In4Sc4Te3Se5 (space group Cm) / r2SCAN (remark: doubtful: the cell and its end members may not have kept one structure) / mixing energy relative to ScInTe2 and ScInSe2 in the R3m structure 0.045 meV/atom